{"formula": "tungstenite (WS₂)", "sg": "P6₃/mmc", "case": "H_S", "xc": "r2SCAN+rVV10 with HSE06 band edges", "remark": "this method missed its lab check", "max. stable charge state q [e]": 1, "lowest stable defect charge state [e]": -1}
{"formula": "a-InGaZnO₄ obtained at a quenching rate of 3 K ps⁻¹", "case": "nearest metal to an H on metal at an O vacancy holding one H (charge -1; with two electrons trapped on metals)", "xc": "DFT (r2SCAN)", "remark": "such values missed their lab check; a learned potential made the glass; some sites may ionize in a larger cell; most sites are probably less stable than at charge +1", "magnitude of the ⁶⁷Zn quadrupole coupling constant C_Q, averaged over 7 sites where the metal is Zn [MHz]": 24.1, "7-site minimum of the magnitude of C_Q = eQV_zz/h for Zn-67 where the atom in question is Zn [MHz]": 14.4, "maximum magnitude of the ⁶⁷Zn quadrupolar coupling constant C_Q over 7 sites where that atom is Zn [MHz]": 37.6, "standard deviation (1σ) of the magnitude of the ⁶⁷Zn quadrupolar coupling constant C_Q over 7 Zn sites [MHz]": 9.2}
{"formula": "α-quartz SiO₂", "case": "F_O–Sn_Si complex, charge 0, spin 1/2, about C1 symmetry, nucleus: O with 2 Si at 1.62 to 1.63 Å, 3.15 Å from the atom with the most spin", "xc": "PBEsol on HSE06 geometries", "¹⁷O isotropic hyperfine coupling constant [MHz]": -17.7, "anisotropic ¹⁷O hyperfine coupling constant b (A∥ = a + 2b) [MHz]": -3.23, "quadrupolar coupling constant χ of oxygen-17 [MHz]": -5.05, "Voronoi atomic spin population ρ [electrons]": 0.038}
{"formula": "bare RuAl(110) surface", "case": "I atom (bonded to Hf, and to Al and 2 Ru of the surface; one of 2 alike) of intact adsorbed HfI4, coverage = 1.00/nm2", "xc": "RPBE ΔSCF on r2SCAN+rVV10 geometries", "remark": "not checked against measurements; partly dissociated, with a bond stretched by over 18%", "I 3d5/2 core-electron binding energy shift (ΔCEBE) relative to I bound to Hf in an isolated HfI₄ molecule once the adsorbate-free substrate's work function is added [eV]": -1.71}
{"formula": "one Bi atom on free-standing monolayer h-BN with a six-atom hole (one ring)", "case": "where it lands, in a periodic sheet of 66 atoms", "xc": "HSE06+rVV10 on r2SCAN+rVV10 geometries", "E_HOMO vs. vacuum level on the side with the atom [eV]": -5.32, "absolute LUMO level on the vacuum scale, atom side [eV]": -3.44}
{"formula": "gaseous Co(MeCp)(CO)", "case": "name: carbonyl(methylcyclopentadienyl)cobalt", "xc": "ωB97M-V//ωB97X-D3(BJ)", "remark": "spin-contaminated", "proportion of Co 3d character in the extra electron's orbital in the optimised anion structure [%]": 67, "proportion of Co 4s character in the extra electron's orbital in the optimised anion structure [%]": 22, "proportion of C 2p character in the extra electron's orbital in the optimised anion structure [%]": 5, "rms radius of the anion orbital holding the extra electron after geometry relaxation [Å]": 1.4}
{"formula": "substitutional F on the S site in freestanding 1T-HfS₂ monolayer", "xc": "dielectric-dependent range-separated hybrid r2SCAN", "remark": "a shallow level, mostly set by the cell's size; depends on the cell's size; such values missed their lab check", "charge-state transition level (+1/0) referenced to the VBM [eV]": 2.41, "charge-state transition level (+1/0) under the CBM [eV]": 0.65, "absolute (+1/0) transition level (vacuum level = 0) [eV]": -5.09}
{"formula": "bare W(110) slab", "case": "H2 adsorbed on a full inhibitor layer of bis(dimethylamino)dimethylsilane (bound by SiMe2(NMe2)2 → SiC4H12N* + C2H6N*; 1.3 per nm²), 1.48 nm² periodic slab, gas held at 10 Pa", "xc": "transition-state theory on r2SCAN+rVV10", "remark": "this method missed its lab check on layers' densities and losses", "log10 of the equilibrium fractional coverage of the molecular (non-dissociated) precursor state at 250 °C, ignoring its reactions": -6.9}
{"formula": "N/Ti-terminated TiN(100) with adsorbed CH₂CHCH", "xc": "rev-vdW-DF2", "q_Bader(ads) [e]": -0.96, "change in work function due to adsorption of one adsorbate per 1.07 nm² [eV]": 0.71, "top harmonic vibrational frequency of the adsorbed species [cm⁻¹]": 2936}
{"formula": "In on Si's site near the interface of HfO2/SiO2 on Si0.75Ge0.25(001) strained to Si", "case": "3.0 Å deep in Si₀.₇₅Ge₀.₂₅, from interface 1 at its top (001) face bordering SiO₂", "xc": "DFT (r2SCAN)", "remark": "one site in one model; the same calculation in HSE06 missed its lab check", "0/-1 CTL relative to the Si₀.₇₅Ge₀.₂₅ VBM [eV]": 0.08}
{"formula": "TaN", "sg": "P6̄m2", "case": "randomly located tantalum vacancy defects (V_Ta), concentration 6% on the tantalum sublattice, 2.9 per 100 sites overall", "xc": "DFT (PBEsol)", "minimum Ta–Ta nearest-neighbor distance [Å]": 2.81, "d_min(Ta–N) [Å]": 2.09, "minimum N–N nearest-neighbor distance [Å]": 2.64}
{"formula": "delta′-Al₃Li", "sg": "Pm3̄m", "case": "monocrystalline, zero surface specularity, mean over crystallographic orientations", "xc": "PBEsol + a Boltzmann size-effect model", "remark": "not checked against measurements; its bulk resistivity comes from a calculation that missed its lab check", "electrical resistivity as a 5 nm thin film at 295 K [micro-ohm cm]": 11.8, "electrical resistivity as a 10 nm thin film at 295 K [micro-ohm cm]": 8.46, "electrical resistivity as a 20 nm thin film at 295 K [micro-ohm cm]": 6.58, "electrical resistivity as a 50 nm thin film at 295 K [micro-ohm cm]": 5.38}